Calculated properties

Within HSE06, the (100) surface of PdNiP in P4/nmm (3.6 Å film) (remark: doubtful: it includes the strain energy of another functional's geometry) is found to have a surface energy per unit area of 1.12 J/m². Within HSEsol, a (101) thin film of Hf$_{2}$Ni$_{2}$Ga (slab thickness of about 12 Å, indexed in the ordered cell, Ni atoms nearest the surface replaced with Fe) is found to have a mean density of states in a window of roughly ±0.2 eV centred on E$_{F}$ of 0.470 states/eV per atom, a spin polarisation near the Fermi level of 1.12 % and a maximum spin magnetic moment on a single atom of 2.810 Bohr magnetons. Within SevenNet-l3i5 (machine-learned potential), Sr2YScAu4Zn4 in C2/m is found to have an atomic volume of 22.9 Å^3/atom. Within r2SCAN+D3(BJ), cubic NaCaP in F$\bar{4}$3m, No. 216 is found to have an atomic volume of 25.2 Å^3/atom. The (100) surface of Ti3GaC in P4/mbm (11.6 Å film) was studied in PET-OMAD-S (machine-learned potential) (remark: doubtful), where its surface energy per unit area equals 2.27 J/m². Within HISS+SOC, La3AuS6 in P-1 (remark: doubtful) is found to have a reciprocal of the direction-averaged inverse hole effective mass of 0.802 m_e. A neutral I interstitial in ZrS2I2 in P-1 (30-atom cell) was studied in LDA, where its calculated ε(lowest unoccupied) − ε(highest occupied) equals 0.000 eV. Within SevenNet-0 (machine-learned potential), an Al$_{\mathrm{B}}^{0}$ center (site 1 of 3) in triclinic AlBAs$_{2}$ in P1, No. 1 (24-atom supercell, elemental reference states) is found to have an energy of formation of -0.59 eV. In3AlP2As2 in Cmm2 was studied in MACE-MPA-0 (machine-learned potential), where its atomic volume equals 26.4 Å^3/atom. trigonal Ga$_{7}$AlN$_{6}$As$_{2}$ in P3m1, No. 156 was studied in r2SCAN, where its mean density of states in a window of roughly ±0.4 eV centred on E$_{F}$ equals 0.089 states/eV per atom. Within PBEsol, a Na$_{\mathrm{Zr}}$ center (site 1 of 2) in tetragonal HfZr$_{4}$Co$_{5}$ in P4/mmm, No. 123 (1/16 substitution) is found to have an a of 3.142 Å, a unit-cell parameter c of 15.62 Å, an average distance from the impurity site to the 8 nearest atoms of 2.849 Å and an atomic volume change ΔΩ/Ω$_{0}$ of -0.135 %. tetragonal SrPdAl$_{3}$ in I4mm, No. 107 was studied in optB86b-vdW (remark: doubtful: it includes the strain energy of another functional's geometry), where its formation energy equals -0.56 eV atom⁻¹.